Simulation summary

Calculations on rhombohedral EuNpO4 in R-3m with r2SCAN yield a formation energy from the elements of -3.38 eV/atom.
With r2SCAN+rVV10, we obtain for tetragonal RbK2TeF in P4/mmm a formation energy from the elements of -1.95 eV/atom.